compound, symmetry, system, method, remark, isotropic component of the aluminum-27 hyperfine interaction [MHz], axial hyperfine coupling constant b of ²⁷Al with A∥ = a + 2b [MHz]
wurtzite AlN, P63mc, "vacancy of Al next to a vacancy of N, charge +3, spin 3/2, about Cs symmetry, nucleus: Al with 4 N at 1.87 to 1.89 Å, 1.89 Å from the atom with the most spin, mean of 2 alike, the higher in isotropic coupling's size of 2 such", PBEsol on HSE06 geometries, a state with opposed spins is lower; the ground state is unsure; the isotropic part lacks core polarization, -8.14, 0.27
sapphire (aluminum oxide), -, "substitutional chromium impurity at the aluminum site (CrAl), charge 0, spin 3/2, about C3 symmetry, nucleus: Al with 6 O at 1.85 to 1.97 Å, 3.49 Å from the atom with the most spin, mean of 3 alike", PBEsol on HSE06 geometries, the isotropic part lacks core polarization, 2.42, 0.57